Calculated properties

## Hf(NMe2)4 adsorbed on bare Ru(10-10), coverage 1.09 per nm², intact
r2SCAN+rVV10 results
remark: this method missed its lab check
adsorption energy (negative if bound): -4.80 eV

## HCHO adsorbed on Rh(111) precovered with 2.5 Me-amd per nm², 1.57 nm² cell, Me-amd: N,N'-dimethylacetamidinate
rev-vdW-DF2 results
remark: this method missed its lab check on clean surfaces
adsorption energy E_ads (negative = bound): -1.21 eV